Relaxed structures from a DFT study of the recoil ejection of HfCl from the surface of a rearranged form of bare monoclinic HfO2(001), then modified (O replaced by 2 Cl: 5.7 per nm²)

They can include metastable forms, forms that only their symmetry keeps from distorting, and reference structures, such as a clean host or a free molecule. Many lattices were held, and may come from another functional. Learned potentials proposed many of the starting structures, and made any amorphous part.

A slab (12 Cl, 32 Hf and 58 O atoms), relaxed in r2SCAN with the first 24 atoms held:
102
Lattice="10.179 0 0 0 10.3684 0 0 0 27.5" pbc="T T F"
O 4.043 3.686 2
O 9.132 3.686 2
O 4.043 8.87 2
O 9.132 8.87 2
O 1.29 1.035 2.263
O 6.38 1.035 2.263
O 1.29 6.219 2.263
O 6.38 6.219 2.263
Hf 2.806 4.949 2.895
Hf 7.896 4.949 2.895
Hf 2.806 10.133 2.895
Hf 7.896 10.133 2.895
Hf 0.106 2.399 3.099
Hf 5.196 2.399 3.099
Hf 0.106 7.583 3.099
Hf 5.196 7.583 3.099
O 1.55 3.67 3.667
O 6.64 3.67 3.667
O 1.55 8.854 3.667
O 6.64 8.854 3.667
O 3.633 1.3 3.998
O 8.723 1.3 3.998
O 3.633 6.484 3.998
O 8.723 6.484 3.998
O 3.918 3.975 4.586
O 9.013 3.98 4.566
O 3.916 9.164 4.567
O 9.024 9.165 4.569
O 0.887 1.582 4.978
O 5.947 1.615 4.997
O 0.859 6.782 5.004
O 5.953 6.789 5.008
Hf 7.571 2.797 5.445
Hf 7.58 7.984 5.438
Hf 2.478 2.799 5.455
Hf 2.474 7.984 5.45
Hf 4.754 0.219 5.812
Hf 9.875 0.217 5.833
Hf 4.774 5.396 5.844
Hf 9.833 5.396 5.815
O 6.356 9.393 6.218
O 1.224 4.157 6.288
O 6.356 4.164 6.289
O 1.224 9.319 6.34
O 8.28 1.272 6.73
O 3.163 6.45 6.716
O 8.288 6.452 6.707
O 3.17 1.275 6.774
O 3.577 3.79 7.132
O 8.721 3.808 7.114
O 3.568 8.983 7.094
O 8.695 8.974 7.108
O 5.517 0.946 7.66
O 0.474 1.037 7.65
O 5.487 6.095 7.71
O 0.454 6.172 7.732
Hf 2.066 4.931 8.045
Hf 7.168 10.129 8.028
Hf 7.195 4.93 8.1
Hf 2.088 10.133 8.127
Hf 4.267 7.579 8.447
Hf 4.255 2.324 8.472
Hf 9.363 2.378 8.476
Hf 9.402 7.577 8.454
O 5.989 8.662 8.758
O 5.85 3.565 8.912
O 0.794 3.606 9.004
O 0.662 9.04 9.042
O 7.786 6.538 9.244
O 7.795 1.279 9.332
O 2.79 6.387 9.322
O 2.669 1.343 9.485
O 8.3 9.103 9.643
O 3.478 9.262 9.609
O 8.228 3.799 9.651
O 3.265 3.857 9.706
O 5.129 1.509 10.259
O 0.078 1.43 10.364
Hf 6.812 2.647 10.441
O 5.04 6.888 10.357
Hf 6.787 7.859 10.466
Hf 1.612 2.778 10.65
Hf 9.884 9.857 10.761
Hf 3.639 5.488 10.888
Cl 9.987 7.122 11.009
Hf 4.105 0.017 11.106
O 5.927 9.524 11.36
O 1.903 4.662 11.619
Cl 5.643 4.421 11.934
Cl 1.736 9.627 12.138
O 8.648 9.792 12.257
Cl 3.189 2.057 12.459
Cl 7.017 1.876 12.905
Cl 10.072 3.172 12.87
Cl 6.989 7.253 12.954
Cl 3.237 6.677 13.111
Hf 6.982 9.752 13.216
Hf 1.313 5.059 13.498
Cl 4.49 9.893 13.729
Cl 10.035 6.574 14.448
Cl 2.395 4.043 15.25
Cl 7.562 9.727 15.477
